Computed values

La3Ni2Pt7 (R-3m) by r2SCAN meta-GGA => nearest neighbours (Ni–Pt) 2.55 Å, nearest neighbours (Pt–Pt) 2.71 Å, nearest neighbours (La–Ni) 3.14 Å, nearest neighbours (La–Pt) 3.14 Å
Ti4InSnC2 (P-6m2) by r2SCAN meta-GGA => nearest neighbours (Ti–C) 2.12 Å, nearest neighbours (Ti–Sn) 2.96 Å, nearest neighbours (Ti–In) 3.02 Å
TaRhCuGa (F-43m) by r2SCAN meta-GGA => nearest neighbours (Rh–Ga) 2.65 Å, nearest neighbours (Ta–Cu) 2.65 Å, nearest neighbours (Ta–Rh) 2.65 Å
C20H13NO2 (P21) by r²SCAN+rVV10 => nearest neighbours (C–H) 1.08 Å, nearest neighbours (C–N) 1.16 Å, nearest neighbours (C–O) 1.21 Å, nearest neighbours (C–C) 1.37 Å
TcOF3 (P212121) by r2SCAN meta-GGA => nearest neighbours (Tc–O) 1.81 Å, nearest neighbours (Tc–F) 1.84 Å
Fr2KScI6 (Fm-3m) by r²SCAN+rVV10 => nearest neighbours (Sc–I) 2.87 Å, nearest neighbours (K–I) 3.27 Å, nearest neighbours (Fr–I) 4.35 Å
Cs3Ag2PuCl8 (C2/m) by r²SCAN+rVV10 => nearest neighbours (Ag–Cl) 2.39 Å, nearest neighbours (Pu–Cl) 2.68 Å, nearest neighbours (Cs–Cl) 3.22 Å
CuZnF4 (I-4) by r2SCAN meta-GGA => nearest neighbours (Cu–F) 1.88 Å, nearest neighbours (Zn–F) 1.91 Å
ordered Ba0.5Ca0.5Si (Pmc21) by r2SCAN meta-GGA => nearest neighbours (Si–Si) 2.45 Å, nearest neighbours (Ca–Si) 3.19 Å, nearest neighbours (Ba–Si) 3.32 Å
CsTlWCl6 (P312) by r²SCAN+U+rVV10 => nearest neighbours (W–Cl) 2.40 Å, nearest neighbours (Tl–Cl) 3.15 Å, nearest neighbours (Cs–Cl) 3.41 Å
HfRhAl (Pnma) by r2SCAN meta-GGA => nearest neighbours (Rh–Al) 2.48 Å, nearest neighbours (Hf–Rh) 2.80 Å
TlAg3Cl2F6 (C2/m) by r2SCAN meta-GGA => nearest neighbours (Tl–F) 2.17 Å, nearest neighbours (Ag–F) 2.26 Å, nearest neighbours (Ag–Cl) 2.45 Å
MgNiRhGe (F-43m) by r2SCAN meta-GGA => nearest neighbours (Mg–Ni) 2.59 Å, nearest neighbours (Mg–Rh) 2.59 Å, nearest neighbours (Ni–Ge) 2.59 Å
CdGaCl4 (P-1) by r²SCAN+rVV10 => nearest neighbours (Ga–Cl) 2.15 Å, nearest neighbours (Cd–Cd) 2.60 Å
Cs2NpSnS4 (P2/m) by r²SCAN+rVV10 => nearest neighbours (Np–S) 2.67 Å, nearest neighbours (Sn–S) 2.89 Å, nearest neighbours (Cs–S) 3.41 Å
K3Cr2NpS6 (C2/m) by r2SCAN meta-GGA => nearest neighbours (Cr–S) 2.51 Å, nearest neighbours (Np–S) 2.75 Å, nearest neighbours (K–S) 3.03 Å